Simulation summary

| compound | symmetry | system | method | remark | result |
|---|---|---|---|---|---|
| HfZrTiS6 | Cm | -1.2% uniaxial strain along [010] | r²SCAN+D3(BJ) | - | lowest zone-center optical phonon frequency (negative if imaginary) 45.49 cm^-1 |
| CuGePO | #160 | - | GGA-PBEsol | - | G_H 41.92 GPa; VRH Young's modulus 108.8 GPa; C11 158.1 GPa; C12 48.85 GPa; C13 53.35 GPa; C33 182.2 GPa |
| CdSnGeO5 | C2/c | - | LDA | doubtful: it includes the strain energy of another functional's geometry | formation energy per atom -1.80 eV/atom |
| GaRh2BaAs | #107 | biaxially strained by +1% in the (100) plane, cell otherwise fixed | HSE06 | - | computed energy band gap 0.00 eV |
| CaCsP | #129 | under 8 GPa pressure | HSE06 | - | computed energy band gap 2.14 eV |
| Pd2PtTeS4Se | P1 | - | rVV10 | - | density of states N(E) averaged over approximately E_F ± 0.4 eV 0.386 states/eV per atom; G_H 28.70 GPa; VRH Young's modulus 73.84 GPa; frequency of the highest optical mode at Γ in the computed cell 289.4 cm^-1; excess enthalpy over a mechanical mixture of R3 Pt3TeS4Se and R3 Pd3TeS4Se 2.758 meV/atom; polycrystalline Poisson's ratio ν (Hill average) 0.286 |
| LaAcNa2Se4 | #10 | - | GGA-PBEsol | - | mean atomic volume 28.7 A^3/atom |
| CuAg2AsSe4 | #82 | - | PET-MAD-S 1.6 (machine-learned potential) | - | K_0 54 GPa |
| Pt5YTe | #123 | - | r²SCAN+SOC | - | mean atomic volume 18.4 A^3/atom |
| Co2LaGe2 | #139 | - | HSE06 | - | density of states N(E) averaged over approximately E_F ± 0.2 eV 0.271 states/eV per atom |
| ZnCdMgSeS2 | #5 | - | optB88-vdW | - | effective mass of electrons 0.16 m_0 |
| RuAl | #11 | cell parameters taken from AlCu | r²SCAN+SOC | doubtful: a control may not isolate what it is meant to, or may not be quite as described | density of states N(E) averaged over approximately E_F ± 0.4 eV 0.706 states/eV per atom |